Computed values

At the G0W0@r²SCAN level, Na₁₀H(CH₃)(CN₂)₄ in P-1 shows a theoretical direct–fundamental quasiparticle gap difference (G₀W₀, electron–hole interaction neglected) of 0.00 eV. According to G0W0@r²SCAN, Ba₃AlO₃NHF in Pnma has a theoretical direct–fundamental quasiparticle gap difference (G₀W₀, electron–hole interaction neglected) of 0.00 eV. According to G0W0@r²SCAN, ordered Hf₀.₅Zr₀.₅NI₀.₅Br₀.₅ in P2₁/m has a theoretical direct–fundamental quasiparticle gap difference (G₀W₀, electron–hole interaction neglected) of 0.00 eV. According to G0W0@r²SCAN, RbPb2I5 in I4/mcm has a theoretical direct–fundamental quasiparticle gap difference (G₀W₀, electron–hole interaction neglected) of 0.09 eV. According to G0W0@r²SCAN, cassiterite (stannic oxide) has a theoretical direct–fundamental quasiparticle gap difference (G₀W₀, electron–hole interaction neglected) of 0.00 eV. At the G0W0@r²SCAN level, LaInTi2Sb2O12 in P2/c shows a theoretical direct–fundamental quasiparticle gap difference (G₀W₀, electron–hole interaction neglected) of 0.09 eV. At the G0W0@r²SCAN level, ScClF₂ in Cmcm shows a theoretical direct–fundamental quasiparticle gap difference (G₀W₀, electron–hole interaction neglected) of 0.08 eV. At the G0W0@r²SCAN level, YAG (yttrium aluminum garnet) in Ia-3d shows a theoretical direct–fundamental quasiparticle gap difference (G₀W₀, electron–hole interaction neglected) of 0.00 eV. At the G0W0@r²SCAN level, calcium metasilicate perovskite in I4/mcm shows a theoretical direct–fundamental quasiparticle gap difference (G₀W₀, electron–hole interaction neglected) of 0.00 eV. According to G0W0@r²SCAN, CdInBr3 in Pnma has a theoretical direct–fundamental quasiparticle gap difference (G₀W₀, electron–hole interaction neglected) of 0.09 eV. At the G0W0@r²SCAN level, gahnite (zinc aluminate) shows a theoretical direct–fundamental quasiparticle gap difference (G₀W₀, electron–hole interaction neglected) of 0.02 eV. At the G0W0@r²SCAN level, LaW₂AsO₉ in C2/c shows a theoretical direct–fundamental quasiparticle gap difference (G₀W₀, electron–hole interaction neglected) of 0.03 eV. At the G0W0@r²SCAN level, Ca2Ti3O8 in C2/m shows a theoretical direct–fundamental quasiparticle gap difference (G₀W₀, electron–hole interaction neglected) of 0.18 eV. At the G0W0@r²SCAN level, CsYCdSe₃ in Cmcm shows a theoretical direct–fundamental quasiparticle gap difference (G₀W₀, electron–hole interaction neglected) of 0.00 eV. According to G0W0@r²SCAN, Al34(NH)4(NH2)N31 in Cm has a theoretical direct–fundamental quasiparticle gap difference (G₀W₀, electron–hole interaction neglected) of 0.06 eV. At the G0W0@r²SCAN level, MgHgTe2 in P-4m2 shows a theoretical direct–fundamental quasiparticle gap difference (G₀W₀, electron–hole interaction neglected) of 0.00 eV. According to G0W0@r²SCAN, PbSn2O6 in P42/mnm has a theoretical direct–fundamental quasiparticle gap difference (G₀W₀, electron–hole interaction neglected) of 0.00 eV. According to G0W0@r²SCAN, rock-salt SrO in Fm-3m has a theoretical direct–fundamental quasiparticle gap difference (G₀W₀, electron–hole interaction neglected) of 0.13 eV. At the G0W0@r²SCAN level, H₈Si₁₂C₄O₂₃F₂ in P1 shows a theoretical direct–fundamental quasiparticle gap difference (G₀W₀, electron–hole interaction neglected) of 0.04 eV. According to G0W0@r²SCAN, Li2Mg5In2O9 in Cm has a theoretical direct–fundamental quasiparticle gap difference (G₀W₀, electron–hole interaction neglected) of 0.25 eV. At the G0W0@r²SCAN level, RbPb₂I₄Br in I4/mcm shows a theoretical direct–fundamental quasiparticle gap difference (G₀W₀, electron–hole interaction neglected) of 0.06 eV.